First-principles data

When the point defect V_F[0] (site 3 of 3) in Pd₂InF₈ (C2/m) (supercell of 33 atoms) is calculated with DFT (r2SCAN) (remark: doubtful: the average over energy may be far from the value at the Fermi level itself, and can even change the other way), the density of states within about 0.4 eV of the Fermi level is 0.232 states/eV per atom.
We ran DFT (r2SCAN) on a (110)-oriented AgCuIn₂Bi₂ surface (F222) (7.2 Å thick film) and found that its surface energy is 0.4 J/m².